Simulation summary

Zr$_2$Br$_5$Cl$_3$ [P1] (+1.2% equibiaxial strain in (010)) was studied in DFT (LDA), where its strain-induced change in total energy equals 0.947 meV per atom and its average in-plane stress (σ$_{xx}$ + σ$_{yy}$)/2 (tensile > 0) equals 0.431 GPa.
AlTaO4 [Cmc21] (+1.5% biaxial strain in the (001) plane) was studied in MACE-MPA-0 (machine-learned potential), where its strain-induced change in total energy equals 4.910 meV per atom and its average in-plane stress (σ$_{xx}$ + σ$_{yy}$)/2 (tensile > 0) equals 4.292 GPa.
Within DFT (LDA), cuprous aluminum tetrachloride [Cmmm] (remark: doubtful) is found to have a m$_h$* (harmonic average over directions) of 1.719 m_0.
Within PET-MAD-S 1.6 (machine-learned potential), MgCu2TiTe4 [I-4] is found to have a bulk modulus of 50 GPa.
Experimentally, FeF2 (amorphous) has a saturation moment per atom of 1.3 μB (film, approximate; saturated at high field, below 21 K, magnetization). Within PBEsol+U, rutile FeF2 [P42/mnm] is found to have a magnetic moment of 0.0 μ_B/atom.
Al$_4$Se$_3$S [P3m1] (+1.6% equibiaxial strain in (0001)) was studied in PBE+D3(BJ), where its strain-induced change in total energy equals 4.223 meV per atom and its average in-plane stress (σ$_{xx}$ + σ$_{yy}$)/2 (tensile > 0) equals 1.786 GPa.
A sheet of VSn3S8 (+0.75% biaxial strain in its plane) was studied in RPBE (remark: doubtful: the cells may be in different spin or electronic states, so their differences needn't come from the stated change), where its vacuum work function equals 6.2 eV.
As measured, AgGaSe2 (I-42d) has a bulk modulus of 54.8 GPa (chalcopyrite). Within DFT (PBEsol), chalcopyrite silver gallium selenide is found to have a bulk modulus of 61 GPa.